## arsenic vacancy with 2 added fluorine atoms near the interface of Al2O3 on Ga-terminated GaAs(001), 1.7 Å inside GaAs from interface 1, the cation-terminated top GaAs (001) surface capped by Al2O3
TASK results
remark: one site in one model; a metastable level in HSE06; the same calculation in HSE06 missed its lab check
+1/0 CTL relative to the GaAs VBM: 0.80 eV
0/-1 CTL relative to the GaAs VBM: 0.50 eV